DFT results

* BaSi(PO4)2 in C2/m, electrons: HSE06 with spin–orbit coupling maximum PF/τ at 300 K 3.0 ×10¹⁰ W/(m K² s), maximum PF/τ at 600 K 8.1 ×10¹⁰ W/(m K² s), maximum PF/τ at 900 K 14 ×10¹⁰ W/(m K² s)
* Mg4P6N12S in I-43m: r2SCAN average frequency weighted by the Mg partial VDOS 306 cm^-1, average frequency weighted by the P partial VDOS 593 cm^-1, average frequency weighted by the N partial VDOS 673 cm^-1, average frequency weighted by the S partial VDOS 241 cm^-1